Simulation summary

Cs2TlInF6 (space group Fm-3m) was studied in r2SCAN shifted to the HSE06 gap, where its zero-frequency electronic refractive index equals 1.61, its high-frequency dielectric constant ε∞ equals 2.59, its refractive index n (λ = 589 nm) equals 1.63, its constringence equals 40, its direct absorption edge (α = 1 μm⁻¹) equals 5.84 eV and its calculated absorption onset relative to the band gap equals 0.51 eV.

Within DFT (r2SCAN), Y3PtZn3Ge2 (space group P-62m) is found to have a plasma energy of 2.72 eV, a square root of the mean-square Fermi velocity of 3.89 ×10⁵ m/s, a ρλ of 28.8 ×10⁻¹⁶ Ω m², a minimum unscreened plasma frequency of 2.52 eV, a maximum plasma frequency of 3.06 eV and a ρ × λ (best axis) of 23.4 ×10⁻¹⁶ Ω m².

Within r2SCAN+rVV10, LiPb2InBr6 (space group R3) is found to have an average Li Bader charge of 0.92 e, an average Pb Bader charge of 1.21 e, an average In Bader charge of 0.73 e and an average Br Bader charge of -0.68 e.

Within r2SCAN+rVV10, CuF2·2H2O (space group C2/m) is found to have an elastic stiffness constant C44 of 20.5 GPa, an elastic stiffness constant C55 of 33.0 GPa, an elastic stiffness constant C66 of 25.2 GPa, an elastic stiffness constant C15 of 19.4 GPa, an elastic stiffness constant C25 of 30.9 GPa and an elastic stiffness constant C35 of 34.4 GPa.

Nb3WB4 (space group Pm) was studied in DFT (r2SCAN), where its average Nb Bader charge equals 1.17 e, its average W Bader charge equals 0.60 e and its average B Bader charge equals -1.03 e.

Within r2SCAN+rVV10, Cs2NbSeBr5 (space group I4mm) is found to have an electron DOS mass mde of 2.4 mₑ, a conduction band effective density of states Nc at room temperature of 9.6e+19 cm⁻³, an energy separation to the next conduction band of 0.60 eV, a hole effective mass mp* of 1.6 mₑ, a valence band DOS mass of 4.4 mₑ and an effective valence band density of states (300 K) of 2.3e+20 cm⁻³.

La2Ni5Ga3 (space group Ibam) was studied in DFT (r2SCAN), where its hyperbolic bandwidth equals 0.00 eV and its average interband ε₂ between 800 and 2500 nm equals 46.

Within r2SCAN+rVV10, Ba2Cu2USe5 (space group C2/m) is found to have an electron DOS mass mde of 4.1 mₑ, a conduction band effective density of states Nc at room temperature of 2.1e+20 cm⁻³, an energy of the next same-spin conduction band above the lowest conduction band of 0.22 eV, a spin splitting between the conduction band edges of 0.46 eV, a hole effective mass mp* of 1.6 mₑ and a valence band DOS mass of 1.5 mₑ.

Within DFT (r2SCAN), Y3Cu4Ge4 (space group Immm) is found to have a real relative permittivity (n² − k²) at 633 nm of 6.9 and an imaginary permittivity ε″ at 633 nm of 18.

Within DFT (r2SCAN), BaMg11Pd (space group C2/m) is found to have a bulk modulus K of 39 GPa.

Within DFT (r2SCAN), SrCa2IrO6 (space group P21/c) is found to have an electron DOS mass mde of 7.1 mₑ, a conduction band effective density of states Nc at room temperature of 4.7e+20 cm⁻³, an energy of the next same-spin conduction band above the lowest conduction band of 0.00 eV, a hole effective mass mp* of 6.1 mₑ, a valence band DOS mass of 5.0 mₑ and an effective valence band density of states (300 K) of 2.8e+20 cm⁻³.

Rb3Ca2Br3Cl4 (space group Immm) was studied in r2SCAN+rVV10, where its volume per atom equals 34.1 Å^3/atom.

SrIn4Sn4 (space group P42/nmc) was studied in DFT (r2SCAN), where its optical absorption per unit volume of a small spherical particle in water between 400 and 700 nm equals 8.5 μm²/μm³ and its optical absorption per unit volume of a small spherical particle in water between 700 and 1350 nm equals 2.0 μm²/μm³.

Ba2Pt3Zn (space group Pmm2) was studied in DFT (r2SCAN) (remark: metallic, and in good metals electrons carry most of the heat), where its Pugh's ductility index (B/G) equals 2.76, its vl equals 3.22 km s⁻¹, its speed of sound (transverse waves) equals 1.59 km s⁻¹, its average elastic wave velocity vm equals 1.79 km s⁻¹, its θD equals 179 K and its lower limit of lattice thermal conductivity equals 0.41 W/(m·K).

Zr5Si2Te2 (space group Cmce) was studied in DFT (r2SCAN), where its calculated Eg^SOC equals 0.00 eV.

Within DFT (r2SCAN), Zr2Co5ZnB2 (space group P4/mbm) is found to have a B 2p electron count per atom (filled states) of 2.7 and an occupied B 2p band center relative to the Fermi level of -4.33 eV.

Zr2FeCu (space group P4/mmm) was studied in DFT (r2SCAN), where its plasma energy equals 4.10 eV, its square root of the mean-square Fermi velocity equals 3.69 ×10⁵ m/s, its ρλ equals 11.4 ×10⁻¹⁶ Ω m², its minimum unscreened plasma frequency equals 3.19 eV, its maximum plasma frequency equals 4.49 eV and its ρ × λ (best axis) equals 9.58 ×10⁻¹⁶ Ω m².

tellurium (space group P63mc) was studied in r2SCAN+rVV10 shifted to the HSE06 gap, where its calculated absorption onset relative to the band gap equals 0.25 eV, its direct absorption edge (α = 10 μm⁻¹) equals 0.81 eV, its coefficient of direct absorption for 589 nm light equals 140 per μm and its photovoltaic efficiency limit of a 0.5 μm film from direct optical transitions equals 7.4 %.

terbium metal (space group Im-3m) was studied in DFT (r2SCAN), where its unscreened plasma energy of the conduction electrons equals 4.76 eV, its energy of the lowest plasmon mode equals 12.61 eV, its total solar absorptance of an opaque surface equals 44 %, its daylight transmittance of a 10 nm film equals 32 % and its average interband ε₂ between 800 and 2500 nm equals 14.

Within DFT (r2SCAN), Sc3RhGa2AlSn2 (space group Amm2) is found to have a calculated Eg^SOC of 0.00 eV.

NpOSe (space group P4/nmm) was studied in hybrid DFT (HSE06), where its calculated bandgap Eg for a single spin orientation equals 1.44 eV.

Within hybrid DFT (HSE06), SbP5O14 (space group Pnma) is found to have a calculated energy band gap of 6.32 eV.

Sc2CuGa2 (space group P4/mbm) was studied in DFT (r2SCAN), where its Ga 4p electron count per atom (filled states) equals 2.6 and its occupied Ga 4p band center relative to the Fermi level equals -2.38 eV.

YPt2Cu2 (space group I4/mmm) was studied in DFT (r2SCAN), where its average interband ε₂ between 800 and 2500 nm equals 30.

FePd4CuGa2 (space group P4/mmm) was studied in DFT (r2SCAN), where its Fe 3d contribution to N(EF) in states per eV per Fe atom equals 1.10, its Pd 4d contribution to N(EF) in states per eV per Pd atom equals 0.22, its Cu 3d contribution to N(EF) in states per eV per Cu atom equals 0.11, its Ga 4s contribution to N(EF) in states per eV per Ga atom equals 0.049 and its Ga 4p contribution to N(EF) in states per eV per Ga atom equals 0.38.

Sc2Mg3Ag2Au (space group P-4m2) was studied in DFT (r2SCAN), where its hyperbolic bandwidth equals 0.00 eV and its average interband ε₂ between 800 and 2500 nm equals 36.

mullite-type Bi2Ga4O9 was studied in DFT (r2SCAN), where its elastic stiffness constant C44 equals 68.4 GPa, its elastic stiffness constant C55 equals 45.3 GPa and its elastic stiffness constant C66 equals 77.3 GPa.

Mg2Cu2Al (space group Immm) was studied in DFT (r2SCAN), where its dNN(Cu–Al) equals 2.44 Å and its dNN(Mg–Cu) equals 2.72 Å.

BaCaAlF7 (space group P2/c) was studied in DFT (r2SCAN), where its elastic stiffness constant C11 equals 105 GPa, its elastic stiffness constant C12 equals 51.3 GPa, its elastic stiffness constant C13 equals 43.8 GPa, its elastic stiffness constant C22 equals 101 GPa, its elastic stiffness constant C23 equals 41.7 GPa and its elastic stiffness constant C33 equals 144 GPa.

KTl3Th2Te6 (space group C2/m) was studied in r2SCAN+rVV10, where its volume per atom equals 37.4 Å^3/atom.

BiGaTeO6 (space group P-31c) was studied in DFT (r2SCAN), where its Bader volume averaged over Bi sites equals 17.9 Å^3, its Bader volume averaged over Ga sites equals 7.0 Å^3, its Bader volume averaged over Te sites equals 8.5 Å^3 and its Bader volume averaged over O sites equals 13.7 Å^3.

Pd5Pt2Al (space group Pbam) was studied in DFT (r2SCAN), where its average interband ε₂ between 800 and 2500 nm equals 63.